DFT results

Within r²SCAN+rVV10, the reaction CoCp(CO)2 → Co(C5H5)(CO)* + CO (CoCp(CO)2 = dicarbonyl(cyclopentadienyl)cobalt) on a-Al2O3 with an OH site density of 7.2 sites/nm² (surface cell area 1.11 nm²) (remark: one patch of a glass that a learned potential made; the slab has a lower form) is found to have a length of the new Co-O bond in the product of 1.94 Å.